Crystal  Theory  Remark  Standard deviation over samples of the long-range migration barrier from the deepest site (charge +1) [eV]
hydrogen interstitial (H_i) in amorphous In-Hf oxide with In:Hf = 5:1  DD-PBE0  a learned potential made the glass; the activation energy is too high, to judge by measurements on In-Ga-Zn oxides  0.15